Calculated properties

crystal	space group	system	functional	remark	result
GeSnCl4	C2/m	-	HSE06	-	theoretical VBM–CBM gap 3.3 eV
GeTi3O8	R3m	-	AM05	-	enthalpy of formation -2.7 eV per atom
LuAlO3	P6_3/mmc	(10-10) in-plane biaxial strain of -1.5%	PET-OMAD-S (machine-learned potential)	-	strain energy E_s 5.354 meV atom⁻¹; mean in-plane stress σ_∥ (positive = tensile) -4.511 GPa
ordered AlP0.75As0.25	Cm	uniaxial [010] strain of -1.2%	revPBE	-	theoretical E_g^dir 1.686 eV
HfTi2VO8	P2	+1% uniaxial strain along [010]	PBE	-	magnetic moment 0.1 μ_B/atom
KPbCl3	Pm-3m	-	SevenNet-l3i5 (machine-learned potential)	without LO-TO splitting	highest optical phonon frequency at Γ 127 cm^-1
MgCd2HgTe4	Cm	-1.2% uniaxial strain along [001]	PBE+D3(BJ)	-	average electron effective mass 0.07 m0
VTiSi2	Cmmm	with the lattice vectors of HfTiSi2	WC	-	electronic density of states near the Fermi level (within about 0.2 eV) 0.863 states/eV per atom